First-principles data

According to r²SCAN on HSE06 geometries, a lanthanum substitutional on hafnium complexed with interstitial hydrogen (La_Hf–H_i) in hafnium zirconate (HfZrO4) (Pc) (polar orthorhombic phase, Hf and Zr in alternate (001) planes, charge -1, spin 1/2, about C1 symmetry, nucleus: Zr with 7 O at 2.03 to 2.30 Å, 3.53 Å from the atom with the most spin) (remark: not checked against measurements; this charge is never the stable one; the sign means little, as η is near 1) has a ⁹¹Zr quadrupole coupling constant CQ of 21.6 MHz. According to r²SCAN on HSE06 geometries, a gallium substitutional on zirconium complexed with a nitrogen substitutional on oxygen (GaZr–NO) in m-zirconium oxide (charge -1, spin 1/2, on the O site with 3 Zr at a mean 2.09 Å, about C1 symmetry, nucleus: Zr with 6 O at 2.04 to 2.27 Å and 1 N at 2.20 Å, 2.2 Å from the atom with the most spin) (remark: this charge is never the stable one) has a ⁹¹Zr quadrupole coupling constant CQ of -20.9 MHz and a spin density integrated over the atom's Voronoi cell of -0.003 electrons.